Calculated properties

Q: What does rev-vdW-DF2 give for monoclinic WMoTe<sub>4</sub> (C2/m) (uniaxial [010] strain of -0.75%) (remark: doubtful)?
A: The electron effective mass is 0.46 electron masses.

Task: estimate the DFT-PBEsol result for tetragonal CsLiSnN<sub>2</sub> (P-4m2).
Answer: electron effective mass 0.21 electron masses

Task: estimate the DFT-PBE result for monoclinic SnMgO<sub>2</sub> (Pm).
Answer: electron effective mass 0.66 electron masses

Task: estimate the DFT-PBE result for rhombohedral NaLiTaNbO<sub>6</sub> (R3) (remark: doubtful).
Answer: electron effective mass 1.16 electron masses

Q: What does DFT-PBE give for rhombohedral Al<sub>7</sub>P<sub>2</sub>As<sub>5</sub> (R3m) (-1% biaxial strain parallel to (0001)) (remark: doubtful)?
A: The electron effective mass is 0.33 electron masses.

Q: What does GFN1-xTB (tight binding) give for hexagonal WMo<sub>3</sub>S<sub>8</sub> (P-6m2) (uniaxial [11-20] strain of -0.75%) (remark: doubtful: it relaxed to a cell whose proportions differ from the given one's by over 8%)?
A: The electron effective mass is 0.92 electron masses.

Q: What does DFT-PBE give for monoclinic Al<sub>12</sub>As<sub>9</sub>SbP<sub>2</sub> (Pm) ((010)-plane biaxial strain: +2.4%, cell clamped out of plane)?
A: The electron effective mass is 0.12 electron masses.

Q: What does DFT-PBEsol give for trigonal Rb<sub>4</sub>TiPtBr<sub>12</sub> (P-3m1) (-1.6% biaxial strain parallel to (0001))?
A: The electron effective mass is 0.70 electron masses.